Computed values

gaseous WH4⁻, quartet, anion of: tungsten tetrahydride
functional: B2GP-PLYP-D3(BJ)//ωB97X-D3(BJ)
remark: the doublet is spin-contaminated, so the true gap may differ much
E_elec(S = 1/2) − E_elec(S = 3/2): 0.32 eV

gaseous TiH, name: titanium monohydride
functional: r2SCAN-D4//ωB97X-D3(BJ)
remark: the doublet is spin-contaminated, so the true gap may differ much
E_elec(S = 1/2) − E_elec(S = 3/2): 0.59 eV